Simulation summary

[PBEsol ΔSCF on r2SCAN geometries] 2H-AlN, oxygen–silicon defect pair (O_N–Si_Al), charge 0, atom: Al with 1 O at 1.81 Å and 3 N at 1.89 to 1.91 Å, 1.8 Å from the defect (remark: such values missed their lab check, which had only other elements): Al 2p core-electron binding energy shift (ΔCEBE) relative to the pristine lattice = 0.18 eV
[HSE06 ΔSCF on r2SCAN geometries] alpha-Al2O3, vacancy–vacancy defect pair (V_Al–V_O), charge -1, atom: Al with 6 O at 1.83 to 1.98 Å, 2.4 Å from the defect (remark: such values missed their lab check, which had only other elements): Al 2p core-electron binding energy shift (ΔCEBE) relative to the pristine lattice = -1.13 eV